[DFT (r2SCAN)] LaYAl2O6 (P4/mmm), 2 + 2 superlattice: formation energy = -3.6 eV per atom
[DFT (r2SCAN)] TiCo2Rh (P4/mmm): formation energy = -0.3 eV per atom
[DFT (LDA)] Co8N (Fm-3m, cubic) (remark: doubtful: it includes the strain energy of another functional's geometry): formation energy = 0.0 eV per atom
[optB88-vdW] Ag2AsS4Sn (P1, triclinic) (remark: doubtful: it includes the strain energy of another functional's geometry): formation energy = -0.3 eV per atom